compound & case & functional & remark & result \\
\hline
clean, 2×1-reconstructed (001) face of silicon & band of the As-H stretch of AsH2 bonded to Si (the higher in wavenumber of 2 such; one mode per cell) at the reacting site after the step AsH3(g) → AsH2* + H* (at neighbouring atoms of two dimers in one row (bare Si and bare Ge)), cell area 2.4 nm² & PBEsol & the product may have lower forms & avg. bond length (stretching bonds) 1.538 angstrom \\
Q³ α-cristobalite SiO$_{2}$(101) surface (4.9 SiOH nm⁻²) & band of the O-H stretch of weakly hydrogen-bonded OH bonded to Si (one mode per cell) at the reacting site after the step O-H* + Hf(OMe)4 → O-Hf(OMe)3* + MeOH, cell area 1.6 nm² & r2SCAN+rVV10 & the product may have lower forms & avg. bond length (stretching bonds) 0.966 angstrom; longitudinal Cartesian force constant between the bonded atoms 48.1 eV/Å²; H···O hydrogen-bond length 2.45 angstrom \\
β-Si$_{3}$N$_{4}$(0001) with 6.0 NH$_{2}$/nm² and 6.0 NH/nm² & band of the Si-N stretch of NH2 bonded to Si (mixed with the motion of the slab's own bonds; one mode per cell) at the reacting site before the step N-H* + SiMe3Cl → N-SiMe3* + HCl, cell area 1.5 nm² & r2SCAN+rVV10 & - & avg. bond length (stretching bonds) 1.728 angstrom; longitudinal Cartesian force constant between the bonded atoms 20.2 eV/Å²; weight of the assigned motion in the band 69 % \\